Simulation summary

compound	space group	case	functional	remark	work function [eV]
SrIr2As2	I4/mmm	(100) surface, 4.0 Å film	r²SCAN+SOC	-	4.6
(100)-oriented SrMgPtGa₂ surface	Imm2	4.4 Å film	PBEsol	-	2.9
BaGa₃	-	film, in (101̄1) orientation,, about 7 Å thick, with Sn for the outermost Ga	PBEsol	-	3.5
HfZn8	I4/mmm	(100) surface, 8.3 Å film	PBEsol	-	4.4
(112̄0)-oriented Zr₃C surface	R3̄m	8.1 Å film	HSE06	-	3.1
(110)-oriented USb surface	Pm3̄m	15.6 Å film	r²SCAN	-	3.9
PdNi3	R-3m	(10-10) surface, 5.2 Å film	PBEsol	-	4.9
Co4ZnGa3	P4/mmm	(110) surface, 10.0 Å film	HISS	-	4.7
Hf₄VC₅	-	film, in (001) orientation,, about 11 Å thick ({100} on the underlying cubic axes), with Si for the outermost C	HSE06	-	4.3
Y4SiSe3	I4/mmm	(100) surface, 11.4 Å film	SG4	doubtful	2.8
ScAu₈Ag₂	-	film, in (100) orientation,, about 14 Å thick (on the ordered crystal's own axes)	PBEsol	-	4.5
W5As4	-	(110) film, about 14 Å thick, with Bi for the outermost As	rev-vdW-DF2	-	4.1
FePd2Zn	P4/mmm	(110) surface, 7.8 Å film	r²SCAN	-	4.6
(110)-oriented Mg₄NbPd₅ surface	P4/mmm	8.3 Å film	r²SCAN	-	4.1
La₂SeSTe₄	-	neutral selenium monovacancy (V_Se) in a sheet, 32-atom cell	HSE06	doubtful	4.6
(100)-oriented ScZr₂Zn₅ surface	I4/mmm	6.6 Å film	LDA	-	3.7
LaBr2	-	S substituting for Br in a sheet, 1 in 24	WC	doubtful: the cells may differ in a second way, such as a distortion that only some of them made, so their differences needn't come from the stated change	4.0
Sc5Co2	C2/c	(110) surface, 10.8 Å film	r²SCAN	-	3.1
Lu₂PbCl₂	R3̄m	two-dimensional (2D) nanosheet, 2 layers	r²SCAN+rVV10	-	3.4
(101)-oriented Ti₄MoN₄ surface	I4/m	10.7 Å film	r²SCAN	-	3.0
MgZnIn	-	film, in (112̄0) orientation,, about 9 Å thick, with Tl for the outermost In	HSE06	-	4.1
(110)-oriented NbRh surface	Pmma	3.7 Å film	r²SCAN+rVV10	-	4.0
(100)-oriented ZrNbN surface	P4/nmm	9.9 Å film	HSE06	-	3.1
(112̄0)-oriented Ta₃Ru₄Al surface	R3̄m	4.4 Å film	HSE06	-	4.6